Calculated properties

Q: What does r2SCAN shifted to the HSE06 gap + SOC give for Bi2Ca2RbCs [No. 99]?
A: The calculated absorption onset energy minus bandgap is 0.21 eV, the photon energy hν at the 10 per micron onset of direct absorption is 2.03 eV, the α at 589 nm (direct transitions only) is 13 per μm and the ideal solar cell efficiency for a 0.5 μm thick absorber with direct absorption only is 26.9 %.

Q: What does r2SCAN+U give for RbFePaO4 [Imma]?
A: The 4p-projected electron count per Rb site in the occupied bands is 5.9, the centre of gravity of the occupied Rb 4p states with respect to the top of the valence band is -9.22 eV, the 3d-projected electron count per Fe site in the occupied bands is 6.2, the centre of gravity of the occupied Fe 3d states with respect to the top of the valence band is -3.14 eV, the 6d-projected electron count per Pa site in the occupied bands is 1.6 and the centre of gravity of the occupied Pa 6d states with respect to the top of the valence band is -3.59 eV.

Q: What does r2SCAN+rVV10 give for SnLaSe [No. 139]?
A: The intensity reflection coefficient at 450 nm is 37 %, the intensity reflection coefficient at 550 nm is 33 %, the intensity reflection coefficient at 633 nm is 36 % and the intensity reflection coefficient at 650 nm is 41 %.

Task: estimate the r2SCAN+rVV10 result for Li2CsSeBr [No. 107].
Answer: electron effective mass for density of states calculations 0.60 m_e, effective density of states in the conduction band at 300 K 1.2e+19 per cm³, energy difference between the first and second conduction bands 0.52 eV, hole effective mass m_h* 3.3 m_e, valence-band density-of-states effective mass 13 m_e and effective density of states for holes at T = 300 K 1.1e+21 per cm³